{"formula": "ordered AgGa1.5Al0.5O4H", "sg": "Pm", "xc": "r²SCAN", "volume [Å³/atom]": 10}
{"formula": "La29As24Te4Se3", "sg": "C2/m", "xc": "r²SCAN+rVV10", "volume [Å³/atom]": 31}
{"formula": "GeSbTe2I", "sg": "P321", "xc": "r²SCAN+rVV10", "volume [Å³/atom]": 34}
{"formula": "ScCsO2", "sg": "C2/c", "xc": "r²SCAN+rVV10", "volume [Å³/atom]": 24}
{"formula": "Ga2SbO5", "sg": "Cmcm", "xc": "r²SCAN+rVV10", "volume [Å³/atom]": 12}
{"formula": "Mg3Se2S", "sg": "P63/mmc", "xc": "r²SCAN", "volume [Å³/atom]": 20}
{"formula": "Na2Ba2HgPo2Te", "sg": "R-3m", "xc": "r²SCAN+rVV10", "volume [Å³/atom]": 36}
{"formula": "Mg3Pd4P", "sg": "P4/nmm", "xc": "r²SCAN", "volume [Å³/atom]": 16}